| Crystal | Space group | Case | Functional | Remark | E_vac − E_F [eV] |
|---|---|---|---|---|---|
| CrRh3 | I4/mmm | (100) surface, 3.7 Å film | TASK | doubtful | 3.99 |
| Mg2YAs2 | - | (11-20) slab, thickness ≈ 11 Å, indices referred to the ordered cell, Al substituted for the outermost Mg | BLYP | - | 3.54 |
| LaSc2Ga4 | Immm, orthorhombic | (010) surface, film thickness 8.3 Å | vdW-DF-C09 | - | 2.95 |
| Mg7Sn | I4/mmm | (100) surface, 8.9 Å film | BEEF-vdW | - | 3.88 |
| Zr2PtSi2 | Immm | (100) surface, 5.7 Å film | GGA-PBEsol | - | 4.19 |
| Hf2ZrC3 | I4/mmm, tetragonal | (100) surface, film thickness 9.8 Å | r²SCAN | - | 3.31 |
| BaZn3Ga | I4mm, tetragonal | (100) surface, film thickness 6.7 Å | BEEF-vdW | - | 3.40 |
| Ba3IrC3N3 | P6_3/m, hexagonal | (0001) surface, film thickness 8.6 Å | GGA-PBEsol | - | 2.09 |